DFT results

rhombohedral boron subnitride B₁₃N₂ / r2SCAN meta-GGA / electronic density of states at the Fermi level N(E_F) 0.025 per eV per atom
V₂AuS₄ (No. 44) / r2SCAN meta-GGA / volume per atom 19.4 Å³ per atom
CuGaS₂ (copper gallium sulfide) (No. 31) / r2SCAN meta-GGA / C11 129 GPa / C12 36.8 GPa / C13 65.6 GPa / C22 137 GPa / C23 62.3 GPa / C33 107 GPa
ScLaGe₂O₇ (No. 5) / r2SCAN with spin–orbit coupling / spin splitting ΔE_VB 0.00 meV / energy separation of the spin-split conduction bands 0.00 meV
Cu₂Y₆N (No. 14) / r2SCAN meta-GGA / absolute value of the nuclear quadrupole coupling constant of nitrogen 0.183 MHz / frequency of the uppermost N NQR line 0.161 MHz
Fe₄CrTi₅ (No. 123) / r2SCAN meta-GGA / V_zz(Cr) 3.33 ×10²¹ V/m² / (V_xx − V_yy)/V_zz at the Cr site 0.00 / absolute value of the nuclear quadrupole coupling constant of chromium 12.1 MHz / frequency of the uppermost Cr NQR line 6.04 MHz
HfPd5In4 (P4/mmm) / r2SCAN meta-GGA / electronic density of states at the Fermi level N(E_F) 0.36 per eV per atom
InHg (No. 166) / r2SCAN meta-GGA / Hg 5d orbital occupancy per atom 9.9 / Hg 5d-band center vs. E_F (occupied states) -7.57 eV / In 5s orbital occupancy per atom 1.6 / In 5s-band center vs. E_F (occupied states) -4.82 eV / In 5p orbital occupancy per atom 2.1 / In 5p-band center vs. E_F (occupied states) -3.37 eV
TlKRbCl₃ (No. 11) / r2SCAN+rVV10 shifted to the HSE06 gap / photon energy at which the direct absorption coefficient reaches 1 μm⁻¹ 4.17 eV / theoretical offset of the absorption onset above the band gap 0.13 eV / photon energy at which the direct absorption coefficient reaches 10 μm⁻¹ 4.19 eV / direct absorption coefficient at 589 nm 0.00 per μm / theoretical maximum power conversion efficiency of a 0.5 μm thick solar cell from direct absorption 0.0 %
Mn₂H₂I₇ (No. 1) / r2SCAN+U+rVV10 / average Mn Bader charge 1.21 e / average H Bader charge -0.01 e / average I Bader charge -0.34 e
LaSrSe₂ (No. 123) / r2SCAN+rVV10 / real permittivity ε′ at 633 nm 1.0 / optical dielectric constant (imaginary part, 633 nm) 2.5
C7H11MnN5O7 (P-1) / r2SCAN+rVV10 / V_zz(Mn) 2.00 ×10²¹ V/m² / (V_xx − V_yy)/V_zz at the Mn site 0.66 / absolute value of the nuclear quadrupole coupling constant of manganese 16.0 MHz / frequency of the uppermost Mn NQR line 4.47 MHz
Al₈Mn₄Eu (No. 139) / r2SCAN meta-GGA / Al 3p orbital occupancy per atom 2.2 / Al 3p-band center vs. E_F (occupied states) -3.46 eV
Au3In (P63/mmc) / r2SCAN meta-GGA / mean ε2 over 800–2500 nm (interband only, no Drude term) 5.7
ZnMnRuO6 (P42nm) / r2SCAN+U / net magnetization 0.00 μB per atom
RuCo₄Hf₅ (No. 123) / r2SCAN meta-GGA / ω_p 3.96 eV / Fermi velocity v_F (rms) 5.12 ×10⁵ m/s / resistivity–mean free path product (ρλ) 16.9 ×10⁻¹⁶ Ω m² / minimum plasma frequency 3.31 eV / max. plasma freq. 4.25 eV / figure of merit ρλ along the optimal transport axis 14.9 ×10⁻¹⁶ Ω m²